First-principles data

crystal  case  method  remark  highest zone-center phonon frequency [cm⁻¹]
ZrTiSe2Te2  sheet, +1.5% biaxial strain in its plane  r2SCAN meta-GGA  without LO-TO splitting  269